Calculated properties

Crystal, Space group, System, Theory, Remark, Maximum displacement of a host atom from its unrelaxed position [Å]
LaZrGe, P4/nmm, "neutral interstitial lanthanum, 24-atom supercell", DFT (r2SCAN), -, 0.376
SiGe, P1, "neutral germanium vacancy (site 2 of 7), 28-atom supercell", DFT (r2SCAN), -, 2.238
InGaAl3P5, Cm, "neutral hydrogen in an interstitial position, 30-atom supercell", DFT (r2SCAN), -, 0.326
CaPbTi2O6, Amm2, "neutral interstitial titanium, 40-atom supercell", DFT (PBEsol), -, 0.549
CdZnSe2, C2, "neutral interstitial zinc, 36-atom supercell", DFT (r2SCAN), -, 0.188
Zr3WN6, Cmc2_1, "neutral argon in an interstitial position, 40-atom supercell", DFT (PBEsol), -, 1.655
MnFeHfSi2, I-4m2, "neutral carbon in an interstitial position, 25-atom supercell", DFT (r2SCAN), -, 0.079
Cs2Pd2CoS4, Fmmm, "neutral O interstitial, 36-atom cell", DFT (r2SCAN), -, 0.279
RbAgPtF6, P312, "neutral O interstitial, 27-atom cell", DFT (PBEsol), -, 1.708
Sr4ZnIn, P4/mmm, "neutral B interstitial, 24-atom cell", DFT (r2SCAN), -, 0.420
Y4Ga3Al, Pmm2, "neutral gallium vacancy (site 3 of 3), 32-atom supercell", DFT (r2SCAN), -, 0.054
La3CdAlS7, P6_3, "neutral interstitial cadmium, 24-atom supercell", DFT (r2SCAN), -, 0.503
Sc3Si5, P31m, "neutral silicon vacancy (6-fold site), 24-atom supercell", DFT (r2SCAN), -, 0.228
La3GeN, C2/m, "neutral lanthanum vacancy (13-fold site), 30-atom supercell", DFT (r2SCAN), -, 0.984
RhPt4Al5, P4/m, "neutral nitrogen in an interstitial position, 30-atom supercell", DFT (r2SCAN), -, 0.491
Ag3TiF7, R3m, "neutral argon in an interstitial position, 33-atom supercell", DFT (r2SCAN), -, 2.223
Ti3HfCN3, Pm-3m, "neutral interstitial nitrogen, 32-atom supercell", DFT (r2SCAN), -, 0.212
TiIrGe, P-6m2, "neutral C interstitial, 36-atom cell", DFT (r2SCAN), -, 0.201
SrCeN2, R-3m, "neutral hydrogen in an interstitial position, 28-atom supercell", DFT (PBEsol), -, 0.166
In4AlP4Sb, Imm2, "neutral lithium in an interstitial position, 30-atom supercell", DFT (r2SCAN), -, 0.159
Cs2SrMnBr6, P-3m1, "neutral interstitial strontium, 30-atom supercell", DFT (r2SCAN), -, 1.667
Ta11Ru, C2/m, "neutral oxygen in an interstitial position, 24-atom supercell", DFT (r2SCAN), -, 0.308
HgCr2O4, I41/amd, "neutral H interstitial, 28-atom cell", DFT (r2SCAN), -, 0.879
Ag4CuIn3, P3m1, "neutral copper vacancy, 32-atom supercell", DFT (r2SCAN), "doubtful: the cells may differ in a second way, such as a distortion that only some of them made, so their differences needn't come from the stated change", 0.412